DFT results

Ca2Ir3Ge (#166)
functional: r²SCAN
interband ε2 at 0.5 eV: 66
interband ε2 at 0.75 eV: 74
interband ε2 at 1 eV: 44
interband ε2 at 1.25 eV: 45
interband ε2 at 1.5 eV: 37
interband ε2 at 2 eV: 25

MgFeRh4Al2 (#123)
functional: r²SCAN
interband ε2 at 3 eV: 17
interband ε2 at 5 eV: 5.1

BaMgAgAl (#160)
functional: r²SCAN
interband ε2 at 0.5 eV: 39
interband ε2 at 0.75 eV: 51
interband ε2 at 1 eV: 33
interband ε2 at 1.25 eV: 20
interband ε2 at 1.5 eV: 15
interband ε2 at 2 eV: 8.5

CaAg2Sn2 (I4/mmm)
functional: r²SCAN
interband ε2 at 0.5 eV: 26
interband ε2 at 0.75 eV: 22
interband ε2 at 1 eV: 18
interband ε2 at 1.25 eV: 11
interband ε2 at 1.5 eV: 9.9
interband ε2 at 2 eV: 12

Co3Ir (#194)
functional: r²SCAN
interband ε2 at 3 eV: 19
interband ε2 at 5 eV: 6.5

NiPtGa4 (#123)
functional: r²SCAN
interband ε2 at 0.5 eV: 78
interband ε2 at 0.75 eV: 54
interband ε2 at 1 eV: 27
interband ε2 at 1.25 eV: 11
interband ε2 at 1.5 eV: 7.4
interband ε2 at 2 eV: 6.6

MgNi6Zn5 (Immm)
functional: r²SCAN
interband ε2 at 3 eV: 6.6
interband ε2 at 5 eV: 6.2

InTiS2 (#156)
functional: r2SCAN+rVV10
interband ε2 at 0.5 eV: 20
interband ε2 at 0.75 eV: 26
interband ε2 at 1 eV: 28
interband ε2 at 1.25 eV: 15
interband ε2 at 1.5 eV: 11
interband ε2 at 2 eV: 11

Zr5Ge3B (#193)
functional: r²SCAN
interband ε2 at 3 eV: 17
interband ε2 at 5 eV: 12

Er4Rh7Ge6 (Im-3m)
functional: r²SCAN
interband ε2 at 3 eV: 17
interband ε2 at 5 eV: 9.0

V8Os (#139)
functional: r²SCAN
interband ε2 at 0.5 eV: 63
interband ε2 at 0.75 eV: 27
interband ε2 at 1 eV: 22
interband ε2 at 1.25 eV: 22
interband ε2 at 1.5 eV: 23
interband ε2 at 2 eV: 27

Ba3Ir4Si16 (#139)
functional: r²SCAN
interband ε2 at 3 eV: 12
interband ε2 at 5 eV: 9.9

Mg2In2Sn (#15)
functional: r²SCAN
interband ε2 at 0.5 eV: 125
interband ε2 at 0.75 eV: 74
interband ε2 at 1 eV: 55
interband ε2 at 1.25 eV: 35
interband ε2 at 1.5 eV: 23
interband ε2 at 2 eV: 14

Ni12B5As (#71)
functional: r²SCAN
interband ε2 at 0.5 eV: 112
interband ε2 at 0.75 eV: 75
interband ε2 at 1 eV: 45
interband ε2 at 1.25 eV: 31
interband ε2 at 1.5 eV: 25
interband ε2 at 2 eV: 19

HgBi2 (#139)
functional: r2SCAN+rVV10
interband ε2 at 3 eV: 6.8
interband ε2 at 5 eV: 4.0

LuOsB2 (#62)
functional: r²SCAN
interband ε2 at 0.5 eV: 52
interband ε2 at 0.75 eV: 29
interband ε2 at 1 eV: 17
interband ε2 at 1.25 eV: 14
interband ε2 at 1.5 eV: 21
interband ε2 at 2 eV: 22

VMnFeCo (#216)
functional: r²SCAN
interband ε2 at 0.5 eV: 43
interband ε2 at 0.75 eV: 21
interband ε2 at 1 eV: 17
interband ε2 at 1.25 eV: 24
interband ε2 at 1.5 eV: 34
interband ε2 at 2 eV: 29

La3RuAl3Si2 (#189)
functional: r²SCAN
interband ε2 at 3 eV: 22
interband ε2 at 5 eV: 7.9

La2PtZn (#11)
functional: r²SCAN
interband ε2 at 3 eV: 7.0
interband ε2 at 5 eV: 6.4

Ba2Pt5B4 (#12)
functional: r²SCAN
interband ε2 at 3 eV: 12
interband ε2 at 5 eV: 6.3

Y5Si2B8 (#127)
functional: r²SCAN
interband ε2 at 3 eV: 12
interband ε2 at 5 eV: 8.4

Ta4SiSb2 (#140)
functional: r²SCAN
interband ε2 at 0.5 eV: 38
interband ε2 at 0.75 eV: 26
interband ε2 at 1 eV: 22
interband ε2 at 1.25 eV: 20
interband ε2 at 1.5 eV: 23
interband ε2 at 2 eV: 24

MgTa4Se8 (#194)
functional: r²SCAN
interband ε2 at 0.5 eV: 11
interband ε2 at 0.75 eV: 12
interband ε2 at 1 eV: 2.2
interband ε2 at 1.25 eV: 0.70
interband ε2 at 1.5 eV: 0.75
interband ε2 at 2 eV: 4.4

ScIrGe (#189)
functional: r²SCAN
interband ε2 at 3 eV: 16
interband ε2 at 5 eV: 9.9

Rh2ZnSi (Fm-3m)
functional: r²SCAN
interband ε2 at 3 eV: 10
interband ε2 at 5 eV: 6.1

Hf2ZrIrN (#63)
functional: r²SCAN
interband ε2 at 0.5 eV: 50
interband ε2 at 0.75 eV: 39
interband ε2 at 1 eV: 30
interband ε2 at 1.25 eV: 25
interband ε2 at 1.5 eV: 26
interband ε2 at 2 eV: 17

Pd2AgBi (#225)
functional: r²SCAN
interband ε2 at 0.5 eV: 29
interband ε2 at 0.75 eV: 38
interband ε2 at 1 eV: 21
interband ε2 at 1.25 eV: 15
interband ε2 at 1.5 eV: 12
interband ε2 at 2 eV: 10

Co2AuAl3 (#123)
functional: r²SCAN
interband ε2 at 0.5 eV: 22
interband ε2 at 0.75 eV: 16
interband ε2 at 1 eV: 16
interband ε2 at 1.25 eV: 9.8
interband ε2 at 1.5 eV: 9.3
interband ε2 at 2 eV: 11

Ba3Ga2Sn2 (#71)
functional: r²SCAN
interband ε2 at 3 eV: 11
interband ε2 at 5 eV: 5.5

TaNb2W (#123)
functional: r²SCAN
interband ε2 at 3 eV: 20
interband ε2 at 5 eV: 21

ErOs2 (P63/mmc)
functional: r²SCAN
interband ε2 at 3 eV: 21
interband ε2 at 5 eV: 10

Ca2RhGa2 (C2/m)
functional: r²SCAN
interband ε2 at 3 eV: 7.6
interband ε2 at 5 eV: 4.1